Simulation summary

CoTaO4 (#109) was studied in r2SCAN, where its density equals 8.22 g/cm³, its energy above competing phases equals 65 meV/atom and its cohesive energy equals 6.30 eV/atom.
defect chalcopyrite CdAl2Se4 was studied in r2SCAN, where its density equals 4.39 g/cm³, its energy above competing phases equals -38 meV/atom and its cohesive energy equals 3.60 eV/atom. Measurements on CdAl2Se4 (I-4) find a density of 4.54 g/cm³ (defect chalcopyrite).
Within r2SCAN+rVV10, Pb2Fe(CN)6 (#147) is found to have a density of 4.49 g/cm³, an energy above competing phases of 206 meV/atom and a cohesive energy of 5.58 eV/atom.
Li2CoBeP2 (P-4m2) was studied in r2SCAN, where its density equals 3.12 g/cm³, its cohesive energy equals 3.65 eV/atom and its states at Fermi level equals 0.409 per eV per atom.
Within r2SCAN, LiHg3 (#194) is found to have a density of 11.76 g/cm³, an energy above competing phases of 7 meV/atom, a cohesive energy of 0.95 eV/atom and a states at Fermi level of 0.27 per eV per atom.
Within r2SCAN, YTc3B2 (#191) is found to have a density of 8.12 g/cm³, an energy above competing phases of 124 meV/atom, a cohesive energy of 6.18 eV/atom and a states at Fermi level of 0.55 per eV per atom.
Bi2Br3Cl3 (#143) was studied in r2SCAN+rVV10, where its density equals 5.44 g/cm³, its energy above competing phases equals 22 meV/atom and its cohesive energy equals 2.68 eV/atom.
Within r2SCAN+D4, LuCdCI (#164) is found to have a density of 8.06 g/cm³.
Within r2SCAN, Cs2SiTe3 (#12) is found to have a density of 3.89 g/cm³, an energy above competing phases of 34 meV/atom and a cohesive energy of 2.96 eV/atom.
Within r2SCAN, NaAlGe2O6 clinopyroxene is found to have a density of 4.37 g/cm³, an energy above competing phases of 0 meV/atom and a cohesive energy of 5.20 eV/atom.
ZnAl2Te (#123) was studied in r2SCAN+rVV10, where its density equals 4.85 g/cm³, its energy above competing phases equals 584 meV/atom, its cohesive energy equals 2.60 eV/atom and its states at Fermi level equals 0.42 per eV per atom.
Within r2SCAN, CaBi2 (#63) is found to have a density of 8.13 g/cm³, an energy above competing phases of 7 meV/atom, a cohesive energy of 2.84 eV/atom and a states at Fermi level of 0.29 per eV per atom.
CsAsO2 (#7) was studied in r2SCAN, where its density equals 4.34 g/cm³, its energy above competing phases equals 8 meV/atom and its cohesive energy equals 3.92 eV/atom.
Within r2SCAN+D4, Ge2Te3I4 (#164) is found to have a density of 5.33 g/cm³ and an energy above competing phases of 34 meV/atom.
Within r2SCAN, CsWO2F3 (#46) is found to have a density of 5.29 g/cm³ and a cohesive energy of 5.24 eV/atom.
ScCuBe4 (#187) was studied in r2SCAN, where its density equals 3.61 g/cm³, its energy above competing phases equals 9 meV/atom, its cohesive energy equals 4.06 eV/atom and its states at Fermi level equals 0.33 per eV per atom.
delta-HfN was studied in r2SCAN, where its density equals 13.80 g/cm³, its energy above competing phases equals 39 meV/atom, its cohesive energy equals 7.45 eV/atom and its states at Fermi level equals 0.30 per eV per atom. Experimentally, it has a density of 13.84 g/cm³ (cubic, theoretical) and a cohesive energy of 8.03 eV per atom (NaCl type).
Ga4P4Se3S13 (P1) was studied in r2SCAN+rVV10, where its density equals 3.21 g/cm³, its energy above competing phases equals 2 meV/atom and its cohesive energy equals 3.59 eV/atom.
Within r2SCAN, Hf2SnN MAX phase is found to have a density of 12.23 g/cm³, an energy above competing phases of 69 meV/atom and a states at Fermi level of 0.39 per eV per atom.
Be3WN4 (#31) was studied in r2SCAN, where its density equals 6.23 g/cm³ and its cohesive energy equals 5.79 eV/atom.
Within r2SCAN+rVV10, SnBrF (#62) is found to have a density of 4.47 g/cm³, an energy above competing phases of 31 meV/atom and a cohesive energy of 3.57 eV/atom.
Within r2SCAN+rVV10, Be10P2Se7 (#156) is found to have a density of 3.81 g/cm³, an energy above competing phases of 39 meV/atom and a cohesive energy of 4.16 eV/atom.
BiSI (#62) was studied in r2SCAN+rVV10, where its density equals 5.96 g/cm³, its energy above competing phases equals 25 meV/atom and its cohesive energy equals 2.84 eV/atom. In the lab, it shows a density of 6.6 g/cm³ (paraelectric phase I).
Within r2SCAN+U, Ni3MnO4 (#221) is found to have a density of 6.37 g/cm³ and an energy above competing phases of 38 meV/atom.